Ni4Sb4Ti2Zr in No. 121
functional: r²SCAN
volume: 18.9 Å^3/atom

CoH6Lu in No. 166
functional: TPSS
remark: doubtful: the cell may not be fully relaxed
volume: 6.4 Å^3/atom

Cd4O8SiSn in No. 216
functional: optB86b-vdW
average electron effective mass: 0.19 m0

Ca3PbS4 in No. 123
functional: PBEsol
calculated direct gap Eg,dir: 1.041 eV

In2Sc3Ti3 in No. 38
functional: PET-OMat-S (machine-learned potential)
shear modulus (VRH average): 33.93 GPa
Young's modulus E in the Hill approximation: 87.92 GPa
ν (Hill average): 0.296
longitudinal wave speed cL in a polycrystal: 4.782 km/s
polycrystalline shear wave velocity: 2.576 km/s
θD from elastic constants: 312.2 K

K3Na2P2Rb in No. 156
functional: r²SCAN
hole effective mass (harmonic mean over directions): 1.087 m0

Co2GeSi2 in No. 164
functional: HSE12
volume: 11.9 Å^3/atom

Ga2SiSnSr3 in No. 44
functional: PET-OMAD-S (machine-learned potential)
bulk modulus B0: 39 GPa

Mo3N2 in R-3m
functional: HSE06
volume: 11.0 Å^3/atom

IrNi in Pmmn
functional: PBEsol
wavenumber of the lowest-lying optical phonon at the Brillouin zone centre (negative if imaginary): 139.3 cm^-1
electron-phonon interaction constant lambda: 0.278
electronic mean free path at T = 300 K: 6.328 nm

HfS3Se5Sn3 in No. 156, ε_[11-20] = +1.5%, uniaxial
functional: r2SCAN+D3(BJ)
volume: 25.0 Å^3/atom

Hg2V in No. 139
functional: r²SCAN
remark: doubtful: it relaxed to a cell whose proportions differ from the given one's by over 8%
magnetic moment per atom: 0.00 μB/atom

Ge9Si in No. 8
functional: LDA
remark: doubtful: the gap is so narrow that the bands may be crossed or inverted
calculated energy gap: 0.12 eV

BaF6Si in No. 225
functional: PET-MAD-S 1.6 (machine-learned potential)
remark: without LO-TO splitting
highest Γ-point phonon frequency: 704 cm^-1

AsBaCaCu2P in No. 12
functional: r²SCAN
volume: 21.5 Å^3/atom

B2NiRe in No. 38
functional: PBEsol
wavenumber of the lowest-lying optical phonon at the Brillouin zone centre (negative if imaginary): 134.1 cm^-1

RaTe3 in No. 113
functional: mBEEF
volume: 39.1 Å^3/atom

AlAs2Ga2N in No. 8
functional: r²SCAN
volume: 18.2 Å^3/atom

Ta2AgCl12 in P-1
functional: r2SCAN+D3(BJ)
density of electronic states g(E) within roughly 0.4 eV on either side of the Fermi level: 0.204 states/eV per atom

Bi2O6Sr in No. 162
functional: PBEsol
calculated energy gap: 1.31 eV
observed: band gap = 1.93 eV (PbSb2O6 type)

Hf2N2TiV in No. 6
functional: PBEsol
longitudinal wave speed cL in a polycrystal: 5.971 km/s
polycrystalline shear wave velocity: 3.369 km/s
θD from elastic constants: 474.1 K

Ga2Hf3N2Nb in No. 156
functional: PBEsol
wavenumber of the lowest-lying optical phonon at the Brillouin zone centre (negative if imaginary): 61.14 cm^-1

Ba2MnO2P2Zn2 in No. 139
functional: r²SCAN
magnetic moment per atom: 0.54 μB/atom

CCo2 in No. 58
functional: HISS
density of electronic states g(E) within roughly 0.2 eV on either side of the Fermi level: 0.434 states/eV per atom